Calculated properties

Crystal, Symmetry, System, Theory, Remark, Result
hexagonal MoP, No. 187, uniaxial strain ε = -1.6% along [0001], LDA (VWN), -, electronic DOS in a window of about ±0.2 eV centered on the Fermi energy 0.397 states/eV per atom; average electron speed at the Fermi level 6.154 10⁵ m/s
tetragonal CaHg2Sb2, No. 139, at 8 GPa, DFT (PBEsol), -, electronic DOS in a window of about ±0.2 eV centered on the Fermi energy 0.436 states/eV per atom
NbTe2, -, 2D form, WC, doubtful, electronic DOS in a window of about ±0.2 eV centered on the Fermi energy 0.735 states/eV per atom
tetragonal Ta2HfC3, No. 139, -, DFT (PBEsol), -, electronic DOS in a window of about ±0.2 eV centered on the Fermi energy 0.286 states/eV per atom; Voigt–Reuss–Hill shear modulus 223.7 GPa; Hill-averaged Young's modulus 542.6 GPa; c11 590.2 GPa; c12 232.5 GPa; c13 118.8 GPa
orthorhombic GeSi2C2Sn, No. 44, "biaxial ε_∥ = +0.75%, (010) plane", DFT (r2SCAN), -, electronic DOS in a window of about ±0.2 eV centered on the Fermi energy 0.236 states/eV per atom; elastic strain energy 1.489 meV per atom; mean in-plane stress σ_∥ (positive = tensile) 2.069 GPa
tetragonal Ge5C, No. 119, -, vdW-DF-cx, -, electronic DOS in a window of about ±0.2 eV centered on the Fermi energy 0.104 states/eV per atom
Co2Pd, P4/mmm, on the lattice of Co2Cu, WC, -, electronic DOS in a window of about ±0.2 eV centered on the Fermi energy 1.499 states/eV per atom; average electron speed at the Fermi level 2.665 10⁵ m/s; spin polarization near the Fermi level -78.25 %; max. atomic spin moment m_s 1.794 μB
monoclinic PtNiGeSi, No. 6, at 5 GPa, SCAN, -, electronic DOS in a window of about ±0.2 eV centered on the Fermi energy 0.308 states/eV per atom
211 MAX phase V2AlC, -, -, DFT-LDA, -, electronic DOS in a window of about ±0.2 eV centered on the Fermi energy 0.574 states/eV per atom
rhombohedral Nb5CN4, No. 166, -, DFT (r2SCAN), -, electronic DOS in a window of about ±0.2 eV centered on the Fermi energy 0.398 states/eV per atom
monoclinic TiMoH, No. 8, uniaxial strain ε = -2% along [001], DFT (PBEsol), -, "electronic DOS in a window of about ±0.2 eV centered on the Fermi energy 0.719 states/eV per atom; average electron speed at the Fermi level 3.575 10⁵ m/s; elastic strain energy 2.463 meV per atom; uniaxial stress (+ tensile, − compressive) -3.507 GPa"
trigonal Ti3Mo2Cu5, No. 156, -, LDA (VWN), -, electronic DOS in a window of about ±0.2 eV centered on the Fermi energy 0.983 states/eV per atom